Relaxed structures from a DFT study of these cases:
- bis(cyclopentadienyl)dimethylhafnium adsorbed on a full inhibitor layer of aniline (bound by aniline → C6H6N* + ½ H2; 2.7 per nm²) on bare W(110)
- the reaction [C6H6N]* + HfCp2Me2 → Me* + [C6H6N]Hf(C5H5)2Me* (HfCp2Me2 = bis(cyclopentadienyl)dimethylhafnium) at a full inhibitor layer of aniline (bound by aniline → C6H6N* + ½ H2; 2.7 per nm²) on bare W(110)
- the reaction HfCp2Me2 → Hf(C5H5)2Me* + Me* (HfCp2Me2 = bis(cyclopentadienyl)dimethylhafnium) at a full inhibitor layer of aniline (bound by aniline → C6H6N* + ½ H2; 2.7 per nm²) on bare W(110)
- bis(cyclopentadienyl)dimethylhafnium adsorbed on a full inhibitor layer of aniline (bound by aniline → C6H6N* + ½ H2; 2.7 per nm²), less one molecule per cell, on bare W(110)
- the reaction HfCp2Me2 → Hf(C5H5)2Me* + Me* (HfCp2Me2 = bis(cyclopentadienyl)dimethylhafnium) at a full inhibitor layer of aniline (bound by aniline → C6H6N* + ½ H2; 2.7 per nm²), less one molecule per cell, on bare W(110)

They can include metastable forms and reference structures, such as a clean host or a free molecule. Learned potentials proposed many of the starting structures, and made any amorphous part.

A slab (C36H40HfN4W84), relaxed in r2SCAN+rVV10 with the first 42 atoms held:
165
Lattice="12.9382 0 0 -5.9863 11.47 0 0 0 27.5" pbc="T T F"
W 3.862 0.273 6
W 11.586 0.819 6
W 6.373 1.365 6
W 1.159 1.912 6
W 8.883 2.458 6
W 3.669 3.004 6
W -1.545 3.55 6
W 6.179 4.096 6
W 0.965 4.643 6
W 8.69 5.189 6
W 3.476 5.735 6
W -1.738 6.281 6
W 5.986 6.827 6
W 0.772 7.374 6
W 8.497 7.92 6
W 3.283 8.466 6
W -1.931 9.012 6
W 5.793 9.558 6
W 0.579 10.104 6
W -4.635 10.651 6
W 3.09 11.197 6
W 0 0 8.235
W 7.724 0.546 8.235
W 2.51 1.092 8.235
W 10.235 1.639 8.235
W 5.021 2.185 8.235
W -0.193 2.731 8.235
W 7.531 3.277 8.235
W 2.317 3.823 8.235
W 10.042 4.37 8.235
W 4.828 4.916 8.235
W -0.386 5.462 8.235
W 7.338 6.008 8.235
W 2.124 6.554 8.235
W -3.09 7.101 8.235
W 4.635 7.647 8.235
W -0.579 8.193 8.235
W 7.145 8.739 8.235
W 1.931 9.285 8.235
W -3.283 9.832 8.235
W 4.441 10.378 8.235
W -0.772 10.924 8.235
W 3.87 0.271 10.445
W 0.76 7.402 10.433
W 3.288 8.452 10.444
W 0.59 10.107 10.432
W 3.114 11.17 10.419
W 11.591 0.84 10.462
W 6.351 1.363 10.463
W 1.153 1.915 10.529
W 8.889 2.464 10.479
W 3.637 3.012 10.481
W -1.551 3.553 10.453
W 6.201 4.077 10.458
W 0.963 4.646 10.495
W 8.696 5.186 10.479
W 3.46 5.743 10.484
W -1.753 6.291 10.479
W 5.996 6.82 10.461
W 8.493 7.921 10.493
W -1.934 9.022 10.486
W 5.808 9.554 10.518
W -4.628 10.653 10.507
W 7.849 0.531 12.583
W 10.256 1.715 12.605
W 5.033 2.154 12.649
W 4.844 4.865 12.627
W -0.387 5.516 12.556
W -0.6 8.244 12.631
W -3.282 9.801 12.645
W 4.404 10.415 12.581
W 2.629 1.067 12.702
W -0.18 2.771 12.687
W 7.513 3.281 12.713
W 9.99 4.368 12.675
W 7.301 5.999 12.654
W 2.072 6.564 12.657
W -3.036 7.108 12.723
W 4.622 7.63 12.716
W 7.098 8.736 12.703
W 1.924 9.242 12.672
W -0.688 10.931 12.705
W 12.786 0.014 12.828
W 2.273 3.902 12.866
N 6.3 2.162 14.357
N 2.665 5.564 14.418
N 0.989 3.123 14.47
N -2.965 5.699 14.461
C 6.634 0.761 14.555
C 4.041 5.981 14.582
C -5.106 10.381 14.623
C -3.755 11.05 14.585
C 8.05 0.479 14.744
C 0.995 1.721 14.694
C 2.465 10.537 14.672
C 2.274 1.04 14.818
C 4.99 4.903 14.801
C 6.409 5.259 14.819
C 5.812 7.686 14.824
C 1.508 9.467 14.85
C 0.082 9.828 14.769
C -0.369 11.214 14.848
H 9.075 5.459 14.871
C 6.839 6.629 14.87
C 4.4 7.358 14.881
C -0.24 1.068 15.018
H 7.878 9.351 14.984
H 3.488 10.34 15.019
H -0.745 7.108 15.073
H -2.972 10.507 15.124
C 6.665 11.129 15.071
H 6.004 2.641 15.207
H 0.581 3.673 15.223
H -0.605 9.109 15.215
H 8.672 1.188 15.283
H 11.848 1.67 15.322
H 7.08 4.524 15.256
H 2.12 5.537 15.279
H 6.065 8.611 15.329
H 4.639 4.042 15.363
C -1.981 5.401 15.437
H 7.748 6.858 15.42
H 3.704 8.004 15.401
H 4.762 0.009 15.462
H 2.98 1.446 15.537
H 1.773 8.62 15.475
H 5.823 10.624 15.527
C -0.85 6.196 15.647
H 9.906 3.653 16.106
C -2.159 4.277 16.264
C 0.076 5.871 16.642
H 4.665 2.245 16.729
H 7.512 2.768 16.677
H 0.918 6.533 16.821
H 3.158 4.245 17.198
H 5.121 6.076 17.226
C -1.244 3.964 17.254
C -0.111 4.757 17.448
H 7.577 5.364 17.399
C 7.654 3.154 17.676
H 5.418 1.063 17.788
C 4.796 1.963 17.78
H -1.418 3.098 17.883
H 3.797 1.688 18.142
C 7.684 4.515 18.057
C 3.592 4.699 18.077
C 4.638 5.651 18.094
H 0.6 4.525 18.231
C 7.833 2.369 18.838
H 7.817 1.29 18.877
Hf 5.616 3.586 19.098
C 3.242 4.41 19.415
C 7.879 4.567 19.46
C 4.921 5.958 19.45
H 2.511 3.683 19.736
H 5.662 6.662 19.797
C 7.98 3.24 19.937
H 7.961 5.463 20.056
C 4.057 5.192 20.263
H 5.819 1.541 21.014
C 5.293 2.502 21.032
H 8.114 2.944 20.965
H 4.23 2.298 21.192
H 4.041 5.18 21.342
H 5.649 3.038 21.92

A slab (C36H40HfN4W84), relaxed in r2SCAN+rVV10 with the first 42 atoms held:
165
Lattice="12.9382 0 0 -5.9863 11.47 0 0 0 27.5" pbc="T T F"
W 3.862 0.273 6
W 11.586 0.819 6
W 6.373 1.365 6
W 1.159 1.912 6
W 8.883 2.458 6
W 3.669 3.004 6
W -1.545 3.55 6
W 6.179 4.096 6
W 0.965 4.643 6
W 8.69 5.189 6
W 3.476 5.735 6
W -1.738 6.281 6
W 5.986 6.827 6
W 0.772 7.374 6
W 8.497 7.92 6
W 3.283 8.466 6
W -1.931 9.012 6
W 5.793 9.558 6
W 0.579 10.104 6
W -4.635 10.651 6
W 3.09 11.197 6
W 0 0 8.235
W 7.724 0.546 8.235
W 2.51 1.092 8.235
W 10.235 1.639 8.235
W 5.021 2.185 8.235
W -0.193 2.731 8.235
W 7.531 3.277 8.235
W 2.317 3.823 8.235
W 10.042 4.37 8.235
W 4.828 4.916 8.235
W -0.386 5.462 8.235
W 7.338 6.008 8.235
W 2.124 6.554 8.235
W -3.09 7.101 8.235
W 4.635 7.647 8.235
W -0.579 8.193 8.235
W 7.145 8.739 8.235
W 1.931 9.285 8.235
W -3.283 9.832 8.235
W 4.441 10.378 8.235
W -0.772 10.924 8.235
W 3.87 0.271 10.445
W 0.76 7.403 10.434
W 3.287 8.452 10.445
W 0.59 10.107 10.433
W 3.114 11.169 10.419
W 11.591 0.84 10.462
W 6.351 1.363 10.462
W 1.153 1.915 10.529
W 8.889 2.463 10.479
W 3.637 3.012 10.482
W -1.551 3.552 10.453
W 6.201 4.078 10.457
W 0.964 4.646 10.496
W 8.696 5.186 10.478
W 3.46 5.744 10.484
W -1.753 6.291 10.479
W 5.996 6.82 10.461
W 8.493 7.921 10.493
W -1.934 9.021 10.486
W 5.808 9.554 10.517
W -4.629 10.653 10.507
W 7.849 0.532 12.58
W 10.256 1.714 12.606
W 5.033 2.154 12.648
W 4.845 4.866 12.626
W -0.387 5.516 12.556
W -0.6 8.244 12.631
W -3.282 9.8 12.645
W 4.405 10.415 12.58
W 2.631 1.066 12.702
W -0.181 2.77 12.686
W 7.513 3.282 12.712
W 9.99 4.368 12.675
W 7.301 5.999 12.654
W 2.072 6.566 12.658
W -3.038 7.107 12.722
W 4.621 7.63 12.717
W 7.098 8.735 12.703
W 1.923 9.244 12.676
W -0.689 10.931 12.704
W 12.789 0.014 12.828
W 2.272 3.902 12.865
N 6.304 2.164 14.355
N 2.665 5.564 14.418
N 0.989 3.12 14.469
N -2.964 5.699 14.46
C 6.641 0.766 14.555
C 4.041 5.98 14.582
C -5.1 10.378 14.625
C -3.749 11.048 14.587
C 8.057 0.483 14.742
C 0.997 1.717 14.693
C 2.472 10.54 14.674
C 2.278 1.039 14.818
C 4.988 4.902 14.802
C 6.407 5.256 14.818
C 5.814 7.685 14.823
C 0.09 9.833 14.773
C -0.362 11.218 14.847
H 9.079 5.455 14.874
C 6.84 6.626 14.869
C 4.402 7.357 14.882
C 1.515 9.472 14.856
C -0.236 1.063 15.021
H 7.884 9.347 14.986
H 3.496 10.345 15.019
H -0.766 7.133 15.072
H -2.966 10.506 15.127
C 6.671 11.124 15.074
H 6.009 2.643 15.205
H 0.581 3.669 15.223
H -0.598 9.114 15.219
H 8.682 1.195 15.275
H 11.851 1.664 15.324
H 7.077 4.521 15.254
H 2.119 5.539 15.279
H 6.067 8.608 15.329
H 4.637 4.041 15.361
C -1.973 5.408 15.433
H 7.75 6.854 15.418
H 3.707 8.003 15.405
H 4.769 0.013 15.46
H 2.981 1.446 15.54
H 1.78 8.625 15.482
H 5.829 10.618 15.527
C -0.853 6.218 15.642
H 9.938 3.645 16.101
C -2.135 4.28 16.257
C 0.08 5.904 16.633
H 4.679 2.261 16.735
H 7.53 2.77 16.675
H 0.914 6.577 16.81
C -1.214 3.978 17.245
H 3.183 4.272 17.203
H 5.153 6.095 17.227
C -0.09 4.786 17.437
H 7.605 5.369 17.386
C 7.676 3.16 17.671
H 5.433 1.078 17.795
C 4.813 1.981 17.786
H -1.374 3.11 17.874
C 7.711 4.522 18.047
C 3.619 4.724 18.081
C 4.67 5.672 18.095
H 3.815 1.71 18.154
H 0.626 4.561 18.218
C 7.855 2.379 18.836
H 7.836 1.301 18.88
Hf 5.643 3.604 19.098
C 3.272 4.437 19.419
C 7.91 4.579 19.449
C 4.957 5.978 19.451
H 2.539 3.713 19.743
H 5.7 6.68 19.796
C 8.008 3.254 19.931
H 7.996 5.478 20.041
C 4.091 5.216 20.266
H 5.848 1.566 21.021
C 5.323 2.527 21.036
H 8.144 2.962 20.96
H 4.259 2.323 21.196
H 4.077 5.205 21.344
H 5.677 3.066 21.921

A slab (C36H40HfN4W84), relaxed in r2SCAN+rVV10 with the first 42 atoms held:
165
Lattice="12.9382 0 0 -5.9863 11.47 0 0 0 27.5" pbc="T T F"
W 3.862 0.273 6
W 11.586 0.819 6
W 6.373 1.365 6
W 1.159 1.912 6
W 8.883 2.458 6
W 3.669 3.004 6
W -1.545 3.55 6
W 6.179 4.096 6
W 0.965 4.643 6
W 8.69 5.189 6
W 3.476 5.735 6
W -1.738 6.281 6
W 5.986 6.827 6
W 0.772 7.374 6
W 8.497 7.92 6
W 3.283 8.466 6
W -1.931 9.012 6
W 5.793 9.558 6
W 0.579 10.104 6
W -4.635 10.651 6
W 3.09 11.197 6
W 0 0 8.235
W 7.724 0.546 8.235
W 2.51 1.092 8.235
W 10.235 1.639 8.235
W 5.021 2.185 8.235
W -0.193 2.731 8.235
W 7.531 3.277 8.235
W 2.317 3.823 8.235
W 10.042 4.37 8.235
W 4.828 4.916 8.235
W -0.386 5.462 8.235
W 7.338 6.008 8.235
W 2.124 6.554 8.235
W -3.09 7.101 8.235
W 4.635 7.647 8.235
W -0.579 8.193 8.235
W 7.145 8.739 8.235
W 1.931 9.285 8.235
W -3.283 9.832 8.235
W 4.441 10.378 8.235
W -0.772 10.924 8.235
W 3.865 0.259 10.438
W 11.591 0.831 10.444
W 6.205 4.093 10.422
W 0.772 7.407 10.447
W 0.572 10.106 10.449
W 6.366 1.359 10.464
W 1.155 1.91 10.533
W 8.886 2.464 10.469
W 3.663 2.997 10.502
W -1.553 3.542 10.456
W 0.973 4.637 10.487
W 8.702 5.188 10.482
W 3.469 5.74 10.493
W -1.743 6.286 10.472
W 5.991 6.822 10.465
W 8.485 7.918 10.468
W 3.273 8.455 10.455
W -1.938 9.015 10.461
W 5.793 9.558 10.51
W -4.635 10.653 10.499
W 3.082 11.182 10.473
W -0.381 5.491 12.541
W 10.223 1.669 12.595
W 5.043 2.166 12.596
W 7.559 3.22 12.611
W 4.906 4.835 12.646
W 2.112 6.53 12.633
W -3.314 9.787 12.605
W 4.418 10.408 12.595
W 7.731 0.492 12.675
W 2.605 1.041 12.711
W -0.174 2.763 12.683
W 10.03 4.387 12.737
W 7.3 6.033 12.662
W -3.062 7.119 12.665
W 4.633 7.631 12.731
W -0.591 8.222 12.668
W 7.088 8.746 12.687
W -0.774 10.945 12.669
W 12.784 0.023 12.84
W 1.937 9.254 12.767
W 2.288 3.882 12.883
C 9.276 2.989 14.374
N 2.646 5.546 14.428
N -2.995 5.869 14.442
N 1.029 3.057 14.459
H 9.692 1.936 14.551
H 8.193 2.792 14.635
C 4.033 5.915 14.591
C -5.146 10.347 14.604
C -3.775 10.976 14.591
C 1.023 1.651 14.671
C 0.465 8.722 14.734
C -0.722 9.562 14.69
C 2.288 0.964 14.831
C 4.948 4.809 14.81
C 6.369 5.142 14.762
H 9.013 5.838 14.845
C 5.855 7.576 14.836
C 1.865 10.774 14.841
H -0.744 4.628 14.92
C 6.854 6.498 14.874
C 4.446 7.273 14.892
C 1.776 9.311 14.914
H 7.817 9.297 14.914
C -0.593 11.001 14.906
C -0.225 1.034 15.027
C 6.689 0.096 15.129
H 7.03 4.364 15.128
H 0.352 7.721 15.139
H -1.631 9.125 15.085
C 6.644 11.101 15.087
H 9.667 3.542 15.239
H -3.038 10.416 15.17
H 2.803 11.179 15.191
H 11.89 1.665 15.338
H 0.717 3.591 15.265
H 2.092 5.601 15.281
H 4.584 0.011 15.44
H 4.594 3.954 15.378
H 3.782 7.933 15.426
H 6.124 8.488 15.357
C -2.101 6.144 15.503
H 7.692 6.673 15.549
H 5.786 10.605 15.525
H 2.984 1.361 15.566
H 2.445 8.812 15.602
H 5.998 1.867 15.658
C -0.915 5.423 15.652
N 6.786 1.263 15.883
H 9.932 0.943 16.194
H -3.327 7.695 16.347
C -2.415 7.115 16.465
C -0.069 5.658 16.734
H 0.826 5.057 16.872
H 6.332 4.215 17.096
C 9.684 0.852 17.238
H 4.357 2.401 17.351
H 3.132 10.183 17.447
C -1.559 7.363 17.528
C -0.381 6.634 17.673
H 0.671 10.024 17.698
Hf 7.292 1.28 17.933
C 6.182 3.548 17.932
C 3.281 11.152 17.899
H 9.989 2.935 17.972
H -0.831 10.906 17.966
C 5.138 2.602 18.07
C 9.702 1.913 18.177
H -1.803 8.139 18.244
C 0.209 10.817 18.3
H 0.281 6.823 18.509
C 6.986 3.48 19.089
C 9.049 0.006 19.261
C 5.295 1.952 19.314
H 7.863 4.079 19.284
H 0.191 10.467 19.338
C 9.341 1.373 19.436
H 4.664 1.172 19.707
C 6.441 2.49 19.943
H 2.729 10.794 20.028
H 9.271 1.924 20.361
H 6.827 2.196 20.907

A slab (C36H40HfN4W84), relaxed in r2SCAN+rVV10 with the first 42 atoms held:
165
Lattice="12.9382 0 0 -5.9863 11.47 0 0 0 27.5" pbc="T T F"
W 3.862 0.273 6
W 11.586 0.819 6
W 6.373 1.365 6
W 1.159 1.912 6
W 8.883 2.458 6
W 3.669 3.004 6
W -1.545 3.55 6
W 6.179 4.096 6
W 0.965 4.643 6
W 8.69 5.189 6
W 3.476 5.735 6
W -1.738 6.281 6
W 5.986 6.827 6
W 0.772 7.374 6
W 8.497 7.92 6
W 3.283 8.466 6
W -1.931 9.012 6
W 5.793 9.558 6
W 0.579 10.104 6
W -4.635 10.651 6
W 3.09 11.197 6
W 0 0 8.235
W 7.724 0.546 8.235
W 2.51 1.092 8.235
W 10.235 1.639 8.235
W 5.021 2.185 8.235
W -0.193 2.731 8.235
W 7.531 3.277 8.235
W 2.317 3.823 8.235
W 10.042 4.37 8.235
W 4.828 4.916 8.235
W -0.386 5.462 8.235
W 7.338 6.008 8.235
W 2.124 6.554 8.235
W -3.09 7.101 8.235
W 4.635 7.647 8.235
W -0.579 8.193 8.235
W 7.145 8.739 8.235
W 1.931 9.285 8.235
W -3.283 9.832 8.235
W 4.441 10.378 8.235
W -0.772 10.924 8.235
W 3.869 0.263 10.442
W 6.202 4.092 10.429
W 0.766 7.397 10.429
W 3.28 8.457 10.444
W 0.573 10.114 10.447
W 11.589 0.837 10.451
W 6.365 1.359 10.471
W 1.156 1.912 10.533
W 8.883 2.464 10.484
W 3.67 2.998 10.51
W -1.548 3.543 10.463
W 0.978 4.636 10.493
W 8.706 5.191 10.473
W 3.469 5.742 10.494
W -1.747 6.274 10.463
W 5.997 6.829 10.463
W 8.491 7.926 10.469
W -1.936 9.017 10.463
W 5.797 9.564 10.518
W -4.636 10.654 10.499
W 3.093 11.188 10.461
W 10.213 1.697 12.604
W 5.065 2.163 12.621
W 7.568 3.252 12.626
W -0.374 5.497 12.559
W 7.304 6.043 12.634
W -0.61 8.172 12.6
W -3.293 9.788 12.613
W 4.372 10.447 12.62
W 7.719 0.532 12.743
W 2.61 1.039 12.696
W -0.136 2.761 12.702
W 10.043 4.409 12.738
W 4.91 4.856 12.654
W 2.091 6.544 12.657
W -3.059 7.133 12.665
W 4.609 7.656 12.696
W 7.066 8.746 12.72
W 1.914 9.251 12.662
W -0.739 10.916 12.707
W 12.761 0.011 12.83
W 2.324 3.885 12.874
C 9.332 3.049 14.403
N 2.699 5.55 14.419
N 1.091 3.106 14.486
N -3.004 5.907 14.451
C 0.145 9.374 14.51
C -3.816 10.997 14.549
H 9.723 1.998 14.6
H 8.23 2.918 14.648
C 4.062 6 14.591
C -5.187 10.384 14.608
C 1.065 1.707 14.707
C 2.344 10.465 14.666
C 2.3 0.969 14.816
H -0.649 4.814 14.848
C 5.05 4.969 14.828
C 6.447 5.385 14.834
C 5.761 7.786 14.812
H -0.434 8.461 14.788
C 1.587 9.225 14.783
C 7.662 0.304 14.93
H 9.013 5.842 14.871
C 6.821 6.77 14.861
C 4.37 7.391 14.86
C -0.21 1.11 14.998
H 7.774 9.351 14.965
H 3.382 10.436 15.028
C -0.521 10.61 14.955
H -3.072 10.384 15.06
C 6.622 11.175 15.07
H 9.739 3.623 15.244
C 6.255 0.272 15.255
H 11.911 1.752 15.306
H 0.741 3.651 15.27
H 4.748 4.072 15.346
H 7.148 4.677 15.266
H 2.145 5.573 15.273
H 5.961 8.714 15.332
H 3.1 1.335 15.448
H 7.707 7.035 15.431
H 3.653 8.017 15.371
H 8.238 1.022 15.505
C -2.104 6.219 15.497
H 1.894 8.433 15.459
H -1.468 10.542 15.47
H 5.758 10.716 15.531
C -0.859 5.595 15.591
H 6.08 2.198 15.723
N 5.675 1.3 15.988
H -3.416 7.653 16.422
C -2.464 7.136 16.493
H 3.336 3.271 16.551
C -0.005 5.863 16.659
H 0.935 5.329 16.762
H 2.485 0.104 17.254
H 8.072 0.094 17.4
H 5.768 4.097 17.374
C 3.756 3.145 17.539
H 0.275 9.601 17.473
H -2.441 10.18 17.479
C -0.37 6.774 17.642
C -1.607 7.406 17.55
C -2.705 11.164 17.88
Hf 5.093 1.041 18.016
C 5.041 3.563 17.968
C 0.422 10.356 18.231
C 1.375 11.395 18.191
H -1.913 8.115 18.31
H 0.293 6.978 18.474
H 2.138 2.063 18.608
C 3.121 2.503 18.622
H -3.139 10.993 18.873
C 7.191 0.727 19.341
C 5.194 3.178 19.317
C -0.317 10.493 19.433
H 7.78 1.593 19.599
C 4.011 2.515 19.721
H -1.122 9.855 19.759
H 6.06 3.365 19.933
C 6.153 0.152 20.121
H 3.815 2.098 20.697
H 5.795 0.521 21.07

A slab (C30H34HfN3W84), relaxed in r2SCAN+rVV10 with the first 42 atoms held:
152
Lattice="12.9382 0 0 -5.9863 11.47 0 0 0 27.5" pbc="T T F"
W 3.862 0.273 6
W 11.586 0.819 6
W 6.373 1.365 6
W 1.159 1.912 6
W 8.883 2.458 6
W 3.669 3.004 6
W -1.545 3.55 6
W 6.179 4.096 6
W 0.965 4.643 6
W 8.69 5.189 6
W 3.476 5.735 6
W -1.738 6.281 6
W 5.986 6.827 6
W 0.772 7.374 6
W 8.497 7.92 6
W 3.283 8.466 6
W -1.931 9.012 6
W 5.793 9.558 6
W 0.579 10.104 6
W -4.635 10.651 6
W 3.09 11.197 6
W 0 0 8.235
W 7.724 0.546 8.235
W 2.51 1.092 8.235
W 10.235 1.639 8.235
W 5.021 2.185 8.235
W -0.193 2.731 8.235
W 7.531 3.277 8.235
W 2.317 3.823 8.235
W 10.042 4.37 8.235
W 4.828 4.916 8.235
W -0.386 5.462 8.235
W 7.338 6.008 8.235
W 2.124 6.554 8.235
W -3.09 7.101 8.235
W 4.635 7.647 8.235
W -0.579 8.193 8.235
W 7.145 8.739 8.235
W 1.931 9.285 8.235
W -3.283 9.832 8.235
W 4.441 10.378 8.235
W -0.772 10.924 8.235
W 3.87 0.277 10.443
W 0.758 7.404 10.437
W 3.289 8.446 10.45
W 0.591 10.106 10.432
W 3.117 11.168 10.421
W 11.592 0.837 10.464
W 6.355 1.364 10.464
W 1.151 1.92 10.529
W 8.887 2.462 10.486
W 3.637 3.014 10.484
W -1.557 3.553 10.455
W 6.201 4.078 10.467
W 0.962 4.648 10.496
W 8.688 5.17 10.467
W 3.46 5.744 10.491
W -1.752 6.293 10.463
W 5.998 6.814 10.464
W 8.494 7.915 10.487
W -1.923 9.032 10.476
W 5.81 9.549 10.517
W -4.628 10.659 10.504
W -0.42 5.532 12.547
W 7.853 0.525 12.595
W 10.258 1.696 12.61
W 4.849 4.86 12.637
W -3.081 7.148 12.616
W -0.614 8.235 12.647
W -3.274 9.826 12.642
W 4.415 10.414 12.584
W 2.632 1.067 12.708
W 5.034 2.156 12.655
W -0.184 2.781 12.689
W 7.515 3.263 12.725
W 10.003 4.357 12.67
W 7.339 5.995 12.682
W 2.059 6.563 12.677
W 4.632 7.618 12.724
W 7.102 8.731 12.705
W 1.93 9.236 12.671
W -0.683 10.933 12.7
W 12.803 0.019 12.827
W 2.266 3.913 12.87
N 6.267 2.11 14.378
N 2.671 5.58 14.439
C 6.607 0.705 14.546
N 1.001 3.092 14.471
C 4.055 5.981 14.591
C -5.058 10.348 14.626
C -3.713 11.026 14.595
C 1.031 1.684 14.689
C 0.11 9.756 14.687
C 2.473 10.516 14.679
C 8.026 0.446 14.753
C 2.315 1.019 14.829
H -1.995 4.777 14.767
C 4.984 4.888 14.818
C 6.406 5.22 14.841
C 5.857 7.652 14.83
C 1.539 9.425 14.837
C -0.384 11.137 14.828
C 6.862 6.576 14.892
C 4.438 7.353 14.887
C -0.198 1.021 15.019
H -2.762 6.402 15.043
H 7.929 9.317 14.984
H 3.499 10.341 15.029
H 9.163 4.895 15.135
H -0.566 8.984 15.074
H -2.926 10.481 15.124
C 6.71 11.086 15.076
H 6.021 2.588 15.246
H 0.601 3.633 15.235
H 8.61 1.157 15.326
H 11.883 1.611 15.308
H 7.07 4.472 15.266
C 10.148 5.334 15.323
H 2.144 5.577 15.311
H 6.125 8.571 15.337
H 4.614 4.031 15.375
H 7.772 6.777 15.446
H 3.757 8.01 15.415
H 3.023 1.433 15.543
H 1.796 8.583 15.471
H 5.868 10.576 15.525
H -1.22 11.365 15.483
H -0.11 6.403 15.554
H 10.159 2.599 15.792
C -0.29 6.406 16.626
C 10.126 2.806 16.855
H -1.6 8.187 16.869
H 8.007 3.422 17.132
C -1.068 7.361 17.317
H 0.802 4.605 17.372
H -0.718 2.46 17.536
Hf -2.312 5.172 17.513
C 8.985 3.253 17.558
C 0.169 5.457 17.572
C 11.212 2.774 17.76
H 8.975 7.438 17.824
H 7.953 5.996 17.913
C 8.91 6.423 18.233
C -1.075 7.021 18.688
C 9.356 3.49 18.899
C -0.314 5.843 18.85
C 10.733 3.201 19.028
H 8.86 6.529 19.323
H -1.593 7.555 19.469
H 8.707 3.854 19.68
H -0.114 5.338 19.782
H -1.625 3.266 19.936

A slab (C30H34HfN3W84), relaxed in r2SCAN+rVV10 with the first 42 atoms held:
152
Lattice="12.9382 0 0 -5.9863 11.47 0 0 0 27.5" pbc="T T F"
W 3.862 0.273 6
W 11.586 0.819 6
W 6.373 1.365 6
W 1.159 1.912 6
W 8.883 2.458 6
W 3.669 3.004 6
W -1.545 3.55 6
W 6.179 4.096 6
W 0.965 4.643 6
W 8.69 5.189 6
W 3.476 5.735 6
W -1.738 6.281 6
W 5.986 6.827 6
W 0.772 7.374 6
W 8.497 7.92 6
W 3.283 8.466 6
W -1.931 9.012 6
W 5.793 9.558 6
W 0.579 10.104 6
W -4.635 10.651 6
W 3.09 11.197 6
W 0 0 8.235
W 7.724 0.546 8.235
W 2.51 1.092 8.235
W 10.235 1.639 8.235
W 5.021 2.185 8.235
W -0.193 2.731 8.235
W 7.531 3.277 8.235
W 2.317 3.823 8.235
W 10.042 4.37 8.235
W 4.828 4.916 8.235
W -0.386 5.462 8.235
W 7.338 6.008 8.235
W 2.124 6.554 8.235
W -3.09 7.101 8.235
W 4.635 7.647 8.235
W -0.579 8.193 8.235
W 7.145 8.739 8.235
W 1.931 9.285 8.235
W -3.283 9.832 8.235
W 4.441 10.378 8.235
W -0.772 10.924 8.235
W 3.871 0.276 10.443
W 0.759 7.403 10.441
W 3.29 8.446 10.449
W 0.592 10.105 10.431
W 3.116 11.166 10.422
W 11.591 0.838 10.466
W 6.355 1.363 10.465
W 1.151 1.921 10.533
W 8.882 2.452 10.479
W 3.639 3.013 10.485
W -1.556 3.556 10.45
W 6.205 4.081 10.475
W 0.961 4.647 10.497
W 8.688 5.174 10.465
W 3.462 5.742 10.488
W -1.749 6.295 10.464
W 5.999 6.813 10.47
W 8.493 7.913 10.486
W -1.925 9.033 10.475
W 5.81 9.55 10.516
W -4.629 10.661 10.501
W 7.851 0.519 12.598
W 10.254 1.695 12.606
W 10.012 4.363 12.612
W 4.85 4.857 12.638
W -0.44 5.529 12.574
W -3.096 7.13 12.623
W -0.615 8.241 12.637
W -3.277 9.823 12.631
W 4.415 10.411 12.583
W 2.637 1.061 12.708
W 5.033 2.152 12.657
W -0.2 2.794 12.702
W 7.521 3.259 12.722
W 7.361 5.995 12.729
W 2.06 6.557 12.664
W 4.635 7.615 12.724
W 7.105 8.735 12.697
W 1.934 9.237 12.672
W -0.683 10.929 12.705
W 12.804 0.027 12.831
W 2.268 3.91 12.867
N 6.272 2.112 14.375
N 2.638 5.578 14.437
N 1.013 3.083 14.457
C 6.614 0.711 14.555
C 4.021 5.972 14.598
C -5.071 10.348 14.611
C -3.719 11.014 14.591
C 1.027 1.677 14.678
C 0.096 9.762 14.717
C 2.467 10.515 14.695
C 8.031 0.448 14.762
C 2.311 1.005 14.825
C 4.944 4.874 14.822
C 5.839 7.626 14.85
C 1.527 9.43 14.843
C -0.382 11.148 14.838
C 6.365 5.191 14.856
C 6.832 6.542 14.917
C 4.42 7.339 14.895
C -0.204 1.025 15.03
H 7.915 9.313 14.961
H 3.492 10.331 15.04
H -0.585 9.006 15.124
H -2.946 10.459 15.13
C 6.702 11.089 15.076
H 6.058 2.602 15.244
H 0.652 3.632 15.235
H 8.63 1.174 15.305
H 11.883 1.622 15.338
H 7.032 4.443 15.272
H 2.09 5.581 15.297
H -0.691 6.545 15.303
H 6.118 8.55 15.342
H 4.564 4.01 15.358
H 3.737 8.014 15.397
H 3.011 1.42 15.546
H 7.748 6.729 15.466
H 1.792 8.572 15.453
H 5.859 10.576 15.521
H -1.231 11.386 15.472
H -2.842 7.592 15.627
H -1.558 4.06 15.675
H 9.136 4.702 16.022
C -0.546 5.96 16.205
C -1.003 4.638 16.403
C -2.865 7.852 16.698
H -2.164 8.688 16.829
H -3.863 8.239 16.933
C 9.056 4.676 17.119
H 9.195 3.629 17.416
H 8.036 4.961 17.392
C 0.097 6.383 17.396
H 0.532 7.358 17.568
C -0.639 4.24 17.715
Hf -2.341 6.068 17.955
H -0.86 3.287 18.174
C 0.053 5.313 18.319
H 7.85 7.135 19.151
H 0.455 5.323 19.32
H -3.003 8.79 19.445
C 8.812 6.875 19.568
C -3.025 7.745 19.714
H 8.589 4.704 19.996
C 9.204 5.59 20.004
C -1.941 6.998 20.226
C -2.382 5.66 20.406
H -0.956 7.378 20.446
H -1.791 4.842 20.79
